DFT results

Compound & Symmetry & Theory & Result \\
\hline
Nb3SI3Br3Cl & P3m1 & r2SCAN+rVV10 & electron effective mass in the ab plane 4.7 mₑ; electron effective mass me* along the c direction 1.2 mₑ \\
MnGeO & Pmn21 & r2SCAN & Mn local moment 3.67 Bohr magnetons; Ge local moment -0.05 Bohr magnetons; O local moment 0.06 Bohr magnetons \\
Li7MoO6 & P1 & HSE06 & calculated smallest direct band-gap energy Eg,dir 1.87 eV \\
Cs2RbUCl6 & Pmmn & r2SCAN+U & minimum uranium–chlorine bond distance d_min 2.75 angstrom; minimum rubidium–chlorine bond distance d_min 3.19 angstrom; minimum cesium–chlorine bond distance d_min 3.49 angstrom \\